Q: What does HSE06 give for Be replacing Si (BeSi) in 3C-SiC (F-43m) (remark: may be too deep)?
A: The ZPL energy for hole capture by the -2 charge state is 1.24 eV, the Franck-Condon shift d<sub>FC</sub> for capture of a hole by a center of charge -2 is 0.44 eV, the mean phonon energy E<sub>ph</sub> for capture of a hole by the -2 charge state is 50 meV, the lower bound on the Huang–Rhys factor S for hole capture in charge state -2 is 8.7, the classical energy barrier for hole capture by multiphonon emission at charge -2 is 0.36 eV and the emission peak energy for radiative hole capture in charge state -2 is 0.80 eV.

Q: What does RPBE//rev-vdW-DF2 give for CF<sub>3</sub>C(O)O on Cu(111) (remark: the same calculation in rev-vdW-DF2 missed its lab check)?
A: The formation energy w.r.t. H<sub>2</sub>O(g) + CH<sub>4</sub>(g) + HF(g) + H<sub>2</sub>(g) is 5.30 eV.